First-principles data

We ran HISS on an O vacancy with added NH near the interface of amorphous Al2O3 on amorphous InGaZnO4 (0.4 Å into the amorphous Al2O3 from interface 2) (remark: one site in one model; a metastable level in HSE06; the passivant doesn't stay bonded at the defect; includes a wider rearrangement of the stack; an unsure charge correction; the same calculation in HSE06 missed its lab check) and found that its defect level (+5/+4) above EV of a-InGaZnO4 is 3.04 eV.
When Cu_Ga point defect close to the interface of amorphous SiO2 on amorphous InGaZnO4 (in the amorphous InGaZnO4, 2.8 Å away from interface 1) is calculated with HSE06 (remark: one site in one model; the glass itself may hold the carrier; involves a charge at which the stack's own anions bond to each other), the defect level (+2/+1) above EV of a-InGaZnO4 is 0.41 eV.
When Zn_Hf point defect close to the interface of amorphous HfO2 on amorphous InGaZnO4 (within a-HfO2, 2.6 Å beyond interface 2, first shell of 6 O) is calculated with HISS (remark: one site in one model; includes a wider rearrangement of the stack; involves a charge at which the stack's own anions bond to each other; not converged with the cell's size; the same calculation in HSE06 missed its lab check), the defect level (+1/-2) above EV of a-InGaZnO4 is 2.23 eV.